diamond (carbon), Mg<sub>C</sub>–N<sub>C</sub>, 0 charge state, slightly distorted from C3v to Cs by HSE06 at r2SCAN's lattice → mean distance from N to 3 C neighbours (for the defect's N) 1.479 Å